Calculated properties

According to r2SCAN, SrIn2As2 (#10) has a crystal density of 5.48 g/cm3, an E_hull (compound itself excluded from the hull) of 15 meV/atom and a cohesive energy (E_coh) of 3.25 eV atom⁻¹.
According to r2SCAN+U, CoTa2O6 (P42/mnm) has a crystal density of 8.31 g/cm3 and an E_hull (compound itself excluded from the hull) of -42 meV/atom.
According to r2SCAN, BaZnBe2O4 (P-62c) has a crystal density of 4.90 g/cm3, an E_hull (compound itself excluded from the hull) of 41 meV/atom and a cohesive energy (E_coh) of 5.39 eV atom⁻¹.
According to r2SCAN, NiPtSi2 (#11) has a crystal density of 9.51 g/cm3, an E_hull (compound itself excluded from the hull) of -7 meV/atom, a cohesive energy (E_coh) of 5.51 eV atom⁻¹ and a DOS at EF of 0.34 per eV per atom.
At the r2SCAN level, gallium tantalate (GaTaO4) (#12) shows a crystal density of 7.01 g/cm3, an E_hull (compound itself excluded from the hull) of 11 meV/atom and a cohesive energy (E_coh) of 6.37 eV atom⁻¹.
According to r2SCAN+rVV10, Sc5SbTe4 (#87) has a crystal density of 5.65 g/cm3, an E_hull (compound itself excluded from the hull) of 53 meV/atom, a cohesive energy (E_coh) of 4.67 eV atom⁻¹ and a DOS at EF of 0.68 per eV per atom.
According to r2SCAN, Sc3TiNi4 (#123) has a crystal density of 5.76 g/cm3, an E_hull (compound itself excluded from the hull) of 23 meV/atom, a cohesive energy (E_coh) of 4.86 eV atom⁻¹ and a DOS at EF of 0.64 per eV per atom.
According to r2SCAN+rVV10, MgB2C2 (#58) has a crystal density of 2.54 g/cm3, an E_hull (compound itself excluded from the hull) of -113 meV/atom and a cohesive energy (E_coh) of 6.19 eV atom⁻¹.
At the r2SCAN level, V2WO8 (#8) shows a crystal density of 4.81 g/cm3, an E_hull (compound itself excluded from the hull) of 23 meV/atom and a cohesive energy (E_coh) of 6.03 eV atom⁻¹.
According to r2SCAN+rVV10, InSb2Te (#123) has a crystal density of 6.91 g/cm3, an E_hull (compound itself excluded from the hull) of 74 meV/atom, a cohesive energy (E_coh) of 2.83 eV atom⁻¹ and a DOS at EF of 0.48 per eV per atom.
According to r2SCAN, Ca3La3Pt4 (#38) has a crystal density of 8.37 g/cm3, an E_hull (compound itself excluded from the hull) of 33 meV/atom, a cohesive energy (E_coh) of 5.07 eV atom⁻¹ and a DOS at EF of 0.73 per eV per atom.
Experiment gives Ni2SiO4 (Fd-3m) a density of 5.35 g/cm³ (spinel). According to r2SCAN+U, γ-nickel orthosilicate has a crystal density of 5.32 g/cm3.
According to r2SCAN+rVV10, ordered InSb0.5P0.5 (#122) has a crystal density of 5.35 g/cm3, an E_hull (compound itself excluded from the hull) of 22 meV/atom and a cohesive energy (E_coh) of 3.16 eV atom⁻¹.
At the r2SCAN level, Fe7Pt6 (#166) shows a crystal density of 14.74 g/cm3, an E_hull (compound itself excluded from the hull) of 129 meV/atom, a cohesive energy (E_coh) of 5.33 eV atom⁻¹ and a DOS at EF of 0.52 per eV per atom.
At the r2SCAN+rVV10 level, Al2BiAs (I-42d) shows a crystal density of 5.23 g/cm3 and a cohesive energy (E_coh) of 3.53 eV atom⁻¹.
According to r2SCAN, Li3YMg4 (#229) has a crystal density of 1.78 g/cm3, an E_hull (compound itself excluded from the hull) of 140 meV/atom, a cohesive energy (E_coh) of 1.89 eV atom⁻¹ and a DOS at EF of 0.73 per eV per atom.
Measurements on LaGaO3 (Pnma) find a density of 7.208 g/cm³ (perovskite, from unit-cell volume). According to r2SCAN, orthorhombic lanthanum gallate (#62) has a crystal density of 7.21 g/cm3, an E_hull (compound itself excluded from the hull) of -16 meV/atom and a cohesive energy (E_coh) of 6.02 eV atom⁻¹.
At the r2SCAN level, Nb3Mo (#225) shows a crystal density of 9.00 g/cm3, an E_hull (compound itself excluded from the hull) of 19 meV/atom, a cohesive energy (E_coh) of 6.26 eV atom⁻¹ and a DOS at EF of 1.08 per eV per atom.
Experimentally, AlAsO4 (alarsite, P3121) has a density of 3.32 g/cm³. According to r2SCAN, aluminum arsenate (AlAsO4) (#82) has a crystal density of 2.82 g/cm3, an E_hull (compound itself excluded from the hull) of 13 meV/atom and a cohesive energy (E_coh) of 5.10 eV atom⁻¹.
According to revTPSS, ZrNb2C3 (#164) has a crystal density of 7.41 g/cm3 and a DOS at EF of 0.30 per eV per atom.
According to r2SCAN, Na4Au3Al (R3m) has a crystal density of 7.51 g/cm3, an E_hull (compound itself excluded from the hull) of 116 meV/atom, a cohesive energy (E_coh) of 2.51 eV atom⁻¹ and a DOS at EF of 0.41 per eV per atom.
According to r2SCAN, Zr2AsO2 (#139) has a crystal density of 6.62 g/cm3, an E_hull (compound itself excluded from the hull) of 125 meV/atom and a cohesive energy (E_coh) of 6.64 eV atom⁻¹.
At the r2SCAN level, Y3InO6 (#148) shows a crystal density of 5.48 g/cm3, an E_hull (compound itself excluded from the hull) of 9 meV/atom and a cohesive energy (E_coh) of 6.54 eV atom⁻¹.
Experimentally, NiP2 (Pa-3) has a density of 4.7 g/cm³ (pyrite). At the r2SCAN level, cubic nickel diphosphide (#205) shows a crystal density of 4.98 g/cm3, an E_hull (compound itself excluded from the hull) of 10 meV/atom, a cohesive energy (E_coh) of 4.23 eV atom⁻¹ and a DOS at EF of 0.06 per eV per atom.
At the r2SCAN level, Pt5ZnAs (#123) shows a crystal density of 16.90 g/cm3, an E_hull (compound itself excluded from the hull) of -6 meV/atom, a cohesive energy (E_coh) of 5.01 eV atom⁻¹ and a DOS at EF of 0.45 per eV per atom.
According to r2SCAN+rVV10, LiSi2N3 (#36) has a crystal density of 3.02 g/cm3, an E_hull (compound itself excluded from the hull) of -110 meV/atom and a cohesive energy (E_coh) of 5.65 eV atom⁻¹.
According to r2SCAN, YbRu (#221) has a crystal density of 12.32 g/cm3, an E_hull (compound itself excluded from the hull) of 141 meV/atom, a cohesive energy (E_coh) of 4.20 eV atom⁻¹ and a DOS at EF of 1.53 per eV per atom.
According to r2SCAN+rVV10, ordered Mg0.2Cd0.8Te0.2S0.8 (#82) has a crystal density of 4.64 g/cm3, an E_hull (compound itself excluded from the hull) of 31 meV/atom and a cohesive energy (E_coh) of 3.08 eV atom⁻¹.
At the r2SCAN level, CaZn2Ge2 (#139) shows a crystal density of 5.47 g/cm3, an E_hull (compound itself excluded from the hull) of 23 meV/atom, a cohesive energy (E_coh) of 2.93 eV atom⁻¹ and a DOS at EF of 0.21 per eV per atom.
At the r2SCAN+rVV10 level, La2BiTe (#166) shows a crystal density of 7.27 g/cm3, an E_hull (compound itself excluded from the hull) of -1 meV/atom, a cohesive energy (E_coh) of 4.97 eV atom⁻¹ and a DOS at EF of 0.46 per eV per atom.
According to r2SCAN+U, V25O32 (#1) has a crystal density of 4.98 g/cm3 and an E_hull (compound itself excluded from the hull) of 11 meV/atom.
According to r2SCAN, Ti3SnN2 (#194) has a crystal density of 6.37 g/cm3, an E_hull (compound itself excluded from the hull) of 34 meV/atom, a cohesive energy (E_coh) of 5.87 eV atom⁻¹ and a DOS at EF of 0.57 per eV per atom.